DFT results

[rev-vdW-DF2] Zn_n cluster (n = 3) on a 4H-SiC(0001) slab with all top Si atoms singly H-terminated, no chemical reaction with the support (remark: the same calculation in r2SCAN+rVV10 missed its lab check; the heaped form may be barely stable, or a saddle): total energy difference, heaped or upright configuration minus flat-lying configuration = 0.14 eV
[HSE06+D3(BJ)//r²SCAN+rVV10] zinc cluster containing 2 atoms on alpha-cristobalite SiO2(101), single silanol density 4.9 per nm², no chemical reaction with the support (remark: the same calculation in r2SCAN+rVV10 missed its lab check; the heaped form may be barely stable, or a saddle): total energy difference, heaped or upright configuration minus flat-lying configuration = 0.22 eV